Crystal & Space group & System & Theory & Remark & Result & experiment \\
\hline
As₃Hf₃Te (1 0 0) & I4̄3m & - & r²SCAN & - & r2SCAN energy change on adsorption of CO₂ without dissociation -0.33 eV & - \\
Ba₈F₂₃Li₆Mg₂N & Immm & - & r²SCAN & - & density ρ 5.21 g/cm3; decomposition energy (negative if stable) 23 meV/atom; cohesive energy per atom 5.01 eV/atom & - \\
cesium nickel rhodium germanide (CsNiRhGe₂) & I4̄m2 & - & r²SCAN & - & net spin moment 0.0 μ_B/atom & - \\
barium calcium ruthenium silicide (BaCa₂Ru₄Si₄) & I4mm & - & r²SCAN & - & density ρ 5.40 g/cm3; decomposition energy (negative if stable) 18 meV/atom; cohesive energy per atom 5.26 eV/atom; electronic DOS g(EF) 0.37 per eV per atom & - \\
GeRb₄Si₂Sn & I4̄ & - & HSE & - & calculated band gap 1.6 eV & - \\
AlO(OH) & R3m & - & vdW-DF-cx & - & density ρ 3.15 g/cm3; decomposition energy (negative if stable) 20 meV/atom & AlO(OH) (diaspore, Pnma): density 3.4 g/cm³ (specific gravity) \\
scandium oxide (Sc₅O₇) & C2/m & (2 0 3̄)-oriented surface & r²SCAN & - & vacuum work function 3.4 eV & - \\
Ba3Ru2O9 & Cmcm & - & r²SCAN & - & density ρ 5.97 g/cm3; decomposition energy (negative if stable) 35 meV/atom; cohesive energy per atom 5.16 eV/atom & - \\
TiPt5Hg2 & I4/mmm & - & r²SCAN & - & net spin moment 0.0 μ_B/atom & - \\
lithium magnesium aluminum telluride (Li₂MgAl₄Te₈) & C2 & - & derived from HSE06, and from the study of doping limits (r2SCAN+rVV10, against HSE06's band edges) & - & energy span from the hole-doping limit to the electron-doping limit 0.77 eV & - \\
O₂TeY₂ & I4/mmm & - & r2SCAN+rVV10 & - & average surface energy of the equilibrium crystal shape 1.03 J m-2; Wulff area ratio A_{hkl}/A_total for the dominant form 44 %; flatness of the Wulff polyhedron 1.39; Wulff shape elongation 1; ECS sphericity 0.92; E_f of a 5 nm nanoparticle -3.146 eV/atom & - \\
BaGaS₅SmSr & Ima2 & - & r²SCAN & - & density ρ 4.64 g/cm3; decomposition energy (negative if stable) 36 meV/atom & - \\
potassium barium fluoride (K₂Ba₅F₁₂) & R3̄m & compare: mixture & PBEsol against the same mixture relaxed again & - & energy above the competing phase assemblage at the GGA-PBEsol level 23 meV/atom & - \\
copper zinc scandium oxide (CuZnScO₃) & R3m & - & HSE & - & E_form -2.2 eV/atom & - \\
KLiWO4 & Cc & - & r²SCAN & - & density ρ 4.16 g/cm3; decomposition energy (negative if stable) 6 meV/atom; cohesive energy per atom 5.50 eV/atom & - \\
delafossite CrCuO₂ & - & - & r2SCAN+U & - & net spin moment 0.0 μ_B/atom & - \\
Zn(N3)2 & C2 & - & r2SCAN+rVV10 & - & bulk modulus B 25 GPa & - \\
SSeV (1 1 2) & Imma & - & r²SCAN & perhaps lowered by a distortion & surface formation energy 0.3 J m-2 & - \\
hafnium ruthenium silicide (Hf₄Ru₅Si) & P4/mmm & - & r²SCAN & - & net spin moment 0.0 μ_B/atom & - \\
BeMgNaScSe₅Zn & Pm & - & r²SCAN & - & density ρ 4.35 g/cm3; decomposition energy (negative if stable) 48 meV/atom; cohesive energy per atom 3.81 eV/atom & - \\
zinc beryllium telluride (Zn₃BeTe₄) & P6₃mc & - & DD-r2SCANH with spin-orbit coupling & - & energy by which the lowest direct gap exceeds the band gap with the DD-r2SCANH functional 0.02 eV & - \\
scandium indium gallium nitride (ScInGa₂N₄) & Pc & - & r²SCAN & - & net spin moment 0.0 μ_B/atom & - \\
intermetallic LaMgPd (213̄1) & P6̄2m & - & r²SCAN & - & surface formation energy 1.0 J m-2 & - \\
BaSr11Fe8O24 & Cm & - & r2SCAN+U & - & net spin moment 0.0 μ_B/atom & - \\
NaTl2CrF6 & Fm-3m & - & r2SCAN+U & the magnetic order is undecided & net spin moment 0.3 μ_B/atom & - \\
Er8Os5Cu3 & Pm-3m & neutral Os vacancy & r²SCAN & 4f moments left out & change in total cell magnetization due to one vacancy 0.00 μB & - \\
lutetium mercury oxide (Lu₂HgO₄) & C2/m & - & HSE & - & calculated band gap 3.5 eV & - \\
BaCs₄O₈SrTh₂ & C2/m & - & r²SCAN & - & E_form -2.7 eV/atom & - \\
indium gallium oxide (In₂GaO₄) & Fd3̄m & - & r²SCAN & - & G 50 GPa; Young's modulus E 135 GPa & - \\
Ga5Se7 & R-3 & - & r2SCAN+rVV10 & - & G 19 GPa; Young's modulus E 49 GPa & - \\
BHg₂₃LiMg₇S₃₂ & P1 & - & HSEsol & - & calculated band gap 1.3 eV & - \\
CdCu₄Ge₂O₈Zn & P1 & - & r²SCAN & no self-trapped carrier was found & electron self-trapping energy 0.00 eV & - \\